Computed values

We ran PET-OMat-S (machine-learned potential) on GaAlNP (P3m1) and found that its wavenumber of the lowest-lying optical phonon at the Brillouin zone centre (negative if imaginary) is 65.44 cm⁻¹.
We ran DFT-PBEsol on a neutral vacant Mo site (VMo) (site 2 of 2) in W₂Mo₃ (C2/m) (25-atom cell) and found that its average outward displacement of the defect's nearest neighbors is -0.017 angstrom and its largest host-atom relaxation distance is 0.025 angstrom.
We ran CHGNet 0.3.0 (machine-learned potential) on SiGe₃C₄ (P4̄3m) and found that its shear sound speed (polycrystalline) is 2.615 km/s and its Debye temperature (elastic) is 390.1 K.
As measured, Pd2Si (P-62m) has a work function of 5.1 eV. We ran DFT-PBEsol on the (10-10) surface of Pd2Si (P-62m) (11.2 Å film) and found that its vacuum work function is 4.83 eV.
We ran HSE06@PBE on a 2D sheet of Janus SnSSe (P3m1) (2 layers) (remark: doubtful) and found that its ionization potential (IP) is 6.83 eV.
When the (101) surface of rutile GeO2 (P42/mnm) (7.3 Å film) is calculated with PBEsol+D3(BJ), the ionization potential (IP) is 7.25 eV.
We ran r2SCAN+D3(BJ) on a 2D sheet of In₂TeSe (R3m) (1 layer) (remark: doubtful) and found that its ionization potential (IP) is 5.90 eV.
We ran revPBE on ScLiSn (F4̄3m) and found that its density of states N(E) averaged over approximately EF ± 0.4 eV is 0.229 states/eV per atom.